Computed values

Ag3Cl2Br (P-6m2) was studied in MS2, where its formation energy per atom equals -0.32 eV/atom.
Within RPBE, ZrHfSiGe (Pm) is found to have a formation energy per atom of -0.75 eV/atom.
Within PET-OMat-S (machine-learned potential), CuSbTe2 (R3m) is found to have a formation energy per atom of 0.07 eV/atom.
LuVHg (Fmm2) was studied in DFT (PBE) (remark: doubtful: it includes the strain energy of another functional's geometry), where its formation energy per atom equals 0.08 eV/atom.
Within SevenNet-0 (machine-learned potential), EuLi2Ag3 (Cmmm) is found to have a formation energy per atom of -0.26 eV/atom.
CSi5 (P3m1) was studied in r2SCAN meta-GGA, where its formation energy per atom equals 0.26 eV/atom.
Within PBE+U, RuCrO4 (Pc) is found to have a formation energy per atom of -1.78 eV/atom.
ScAl2N3 (Cm) was studied in DFT (PBEsol), where its formation energy per atom equals -1.55 eV/atom.
Within r2SCAN meta-GGA, Mg2ZrHfO6 (P4/mmm) (remark: doubtful: it includes the strain energy of another functional's geometry) is found to have a formation energy per atom of -2.83 eV/atom.
Ba2ZrFeO6 (Fm-3m) was studied in DFT (PBE), where its formation energy per atom equals -2.59 eV/atom.
Within DFT (PBEsol), CdMnTe2 (Cm) is found to have a formation energy per atom of -0.16 eV/atom.
Within DFT (PBE), WGeSi (Pm) is found to have a formation energy per atom of -0.10 eV/atom.
Mg3Zn5S7Se (P3m1) was studied in PET-OMat-S (machine-learned potential), where its formation energy per atom equals -1.02 eV/atom.
Within PET-MAD-S 1.6 (machine-learned potential), Hg6S5Se (P3m1) is found to have a formation energy per atom of -0.23 eV/atom.
Within DFT-LDA, MoVSTe3 (P3m1) (remark: doubtful: it includes the strain energy of another functional's geometry) is found to have a formation energy per atom of -0.47 eV/atom.
Mn2Sb (P4/nmm) was studied in PET-OMat-S (machine-learned potential) (remark: not the ground state), where its formation energy per atom equals 0.06 eV/atom. In the lab, it shows a formation enthalpy of -7.8 kcal/mol (298 K).
InGaAsSb (R3m) was studied in PET-OMat-S (machine-learned potential), where its formation energy per atom equals -0.20 eV/atom.
HgMgTe2 (P63mc) was studied in MACE-MPA-0 (machine-learned potential), where its formation energy per atom equals -0.54 eV/atom.
Within DFT (PBEsol), Cu6PtNi (P4/mmm) is found to have a formation energy per atom of -0.05 eV/atom.
Within DFT (PBE), K3NaLi4S4 (P-43m) is found to have a formation energy per atom of -0.99 eV/atom.
Within PET-OMAD-S (machine-learned potential), W2Si3Ge (Amm2) is found to have a formation energy per atom of -0.32 eV/atom.
CrTi3HfN5 (I4mm) was studied in r2SCAN meta-GGA (remark: doubtful: it includes the strain energy of another functional's geometry), where its formation energy per atom equals -1.68 eV/atom.
Mg3SiTe (Pmmm) was studied in MACE-MPA-0 (machine-learned potential), where its formation energy per atom equals -0.17 eV/atom.
Within DFT (PBEsol), La2ScAlO6 (P4/mmm) (remark: doubtful: it includes the strain energy of another functional's geometry) is found to have a formation energy per atom of -3.51 eV/atom.